Crystal; Space group; System; Method; Remark; Smallest-magnitude principal value of the ¹⁷⁷Hf hyperfine tensor [MHz]; Intermediate-magnitude principal value of the ¹⁷⁷Hf hyperfine tensor [MHz]; Largest-magnitude principal value of the ¹⁷⁷Hf hyperfine tensor [MHz]
polar orthorhombic hafnia; Pca2₁, no. 29; Ta replacing Hf complexed with H at an interstitial site, charge -1, spin 1/2, about C1 symmetry, nucleus: Hf with 7 O at 2.06 to 2.25 Å, 3.67 Å from the atom with the most spin; HSE06 hybrid DFT; "hardly checked against measurements for such a metal; the electron may be partly the host's own; the isotropic part lacks core polarization"; 4.93; 5.06; 6.14